{"formula": "KCuF4", "sg": "P2_1/m, No. 11", "xc": "DFT-r2SCAN", "E_f [eV per atom]": -2.17}
{"formula": "SrTaO2N", "sg": "Imma, No. 74", "xc": "DFT-r2SCAN", "E_f [eV per atom]": -2.61}
{"formula": "PdPtTe4", "sg": "P-3m1, No. 164", "xc": "DFT-r2SCAN", "E_f [eV per atom]": -0.38}
{"formula": "LiDyTe2", "sg": "P2/m, No. 10", "xc": "r²SCAN+rVV10", "E_f [eV per atom]": -1.50}